Crystal, Symmetry, Case, Method, Remark, Result
NiP3W2(100) slab, C2/m, slab thickness = 6.1 Å, rev-vdW-DF2, doubtful: it includes the strain energy of another functional's geometry, surface energy 2.57 J/m²
Ga7P2As2Sb3, Cm, "neutral Sb vacancy (site 1 of 3), 42-atom cell, from the pure elements", vdW-DF3-opt1, doubtful: it includes the strain energy of another functional's geometry, formation energy 1.61 eV
LuSn2(001) slab, Cmcm, slab thickness = 8.5 Å, r2SCAN+SOC, -, work function 4.04 eV
Ca4Sb2N, -, "(100) film, about 10 Å thick (on the ordered crystal's own axes)", DFT (PBEsol), -, lattice constant a 4.733 Å; lattice constant b 15.82 Å; mean distance to the nearest neighbour 2.619 Å; height between the outermost atoms 7.467 Å
rock-salt BaO, Fm-3m, "Si_O defect, with 12.5% silicon", r2SCAN meta-GGA, doubtful, largest spin moment on one atom 1.099 μB
Cu3Ge2Sr(110) slab, C2/m, slab thickness = 3.9 Å, HSE06 hybrid DFT, doubtful: it includes the strain energy of another functional's geometry, surface energy 1.00 J/m²
AlMgScY, F-43m, -, DFT (PBEsol), -, density of states within about 0.2 eV of the Fermi level 0.638 states/eV per atom; mean Fermi velocity 3.157 10⁵ m/s; shear modulus (Hill average) 39.91 GPa; Young's modulus (Hill average) 98.68 GPa; elastic constant C11 86.04 GPa; elastic constant C12 50.57 GPa
HfTa5C6, P4/mmm, "B substituting for C (site 3 of 4), 1 in 24", DFT (PBEsol), -, density of states within about 0.4 eV of the Fermi level 0.296 states/eV per atom
CaO3Sn2, Pnma, "2D form, 1-layer", r2SCAN+D3(BJ), -, ionization energy 5.11 eV
As3Ga3In2Sb2, Cm, "Ga_In[0] defect, 30-atom cell, chemical potentials of the pure elements", r2SCAN meta-GGA, -, formation energy -0.09 eV
GeO2, Pnma, "Ga_Ge defect, 1 of 8 replaced", HSE06 hybrid DFT, doubtful: it includes the strain energy of another functional's geometry, substitution energy 2.46 eV
Ga2N2TaTi3, P3m1, "Sn_Ti defect (site 2 of 3), 1 of 12 replaced", r2SCAN meta-GGA, -, density of states within about 0.4 eV of the Fermi level 0.424 states/eV per atom
ordered W0.75Mo0.25N(110) slab, Pmn21, slab thickness = 8.1 Å, HISS, doubtful: it includes the strain energy of another functional's geometry, surface energy 1.58 J/m²
Ge6Os7Sc4, Im-3m, "Ti_Sc defect, 1 of 8 replaced", r2SCAN meta-GGA, -, lattice constant a 8.125 Å; mean distance from the doped site to its 12 nearest neighbours 2.856 Å; change in volume per atom -0.437 %
Al4As3InP2, Imm2, -, HSE06 hybrid DFT, -, calculated widest gap near the Fermi level 1.902 eV; calculated gap between filled and empty levels 1.902 eV
TiAl3-type InPd3, I4/mmm, "Sn_In defect, 1 of 8 replaced", optPBE-vdW, doubtful: it includes the strain energy of another functional's geometry, substitution energy -0.15 eV
BaO3Sn(11-20) slab, R-3, slab thickness = 8.5 Å, SevenNet-l3i5+D3(BJ) (machine-learned potential), -, surface energy 0.85 J/m²
Al4Cu2Ti(11-20) slab, R3m, slab thickness = 7.0 Å, r2SCAN meta-GGA, -, mean distance to the nearest neighbour 2.586 Å; distance between the film's outermost nuclei 5.697 Å; shortest distance between two atoms 2.399 Å
AgCu8In3, Cm, "neutral In vacancy (next to 1 Ag, 12 Cu and 3 In), 36-atom cell, from the pure elements", HSE06 hybrid DFT, doubtful: it includes the strain energy of another functional's geometry, formation energy 1.07 eV
IrRu2Ti4, P-1, -, DFT-LDA, -, density of states within about 0.4 eV of the Fermi level 0.636 states/eV per atom
Ge6Se5Te(010) slab, Cm, slab thickness = 17.8 Å, DFT (PBEsol), -, ionization energy 4.73 eV
Heusler GaNi2Ta(110) slab, -, slab thickness = 6.3 Å, HSE06 hybrid DFT, -, calculated band gap 0.00 eV
Cd2Mn3O8(110) slab, C2/m, slab thickness = 15.1 Å, HSE06 hybrid DFT, not the ground state, calculated band gap 2.65 eV
CsRbH2Br4, I422, -, HSE06 hybrid DFT, -, shear modulus (Hill average) 4.56 GPa; Young's modulus (Hill average) 11.84 GPa; elastic constant C11 16.09 GPa; elastic constant C12 10.02 GPa; elastic constant C13 5.67 GPa; elastic constant C33 14.11 GPa
InGa4As3Sb2, R3m, "(11-20) surface, 6.3 Å film", HSE06 hybrid DFT, -, ionization energy 5.19 eV
Al2As5BIn2(11-20) slab, R3m, slab thickness = 6.0 Å, r2SCAN+D3(BJ)-ATM, -, electron affinity 4.49 eV
CCr2Sc2Si2(010) slab, C2/m, slab thickness = 8.6 Å, HISS, -, calculated band gap 0.00 eV
GaIrRhZn(110) slab, F-43m, slab thickness = 8.5 Å, rev-vdW-DF2, -, work function 5.10 eV
Al4Ge2LaNi(10-10) slab, R-3m, slab thickness = 5.9 Å, HSE06 hybrid DFT, -, calculated band gap 0.00 eV
Au2Ge2La, I4/mmm, "Cu_Au defect, 1 of 10 replaced", r2SCAN meta-GGA, -, lattice constant a 4.434 Å; lattice constant c 10.50 Å; mean distance from the doped site to its 4 nearest neighbours 2.524 Å; change in volume per atom -1.399 %
CdIn3P3Se3Zn2, Cm, -, PET-MAD-S 1.6 (machine-learned potential), -, formation energy -0.59 eV per atom
IrRh2Ni2Al5, P4/mmm, "(110) surface, 8.3 Å film", SG4, doubtful: it includes the strain energy of another functional's geometry, surface energy 2.01 J/m²